Q: What does r²SCAN+U give for Ba3FeO5 [No. 8]?
A: The theoretical least direct gap is 0.24 eV.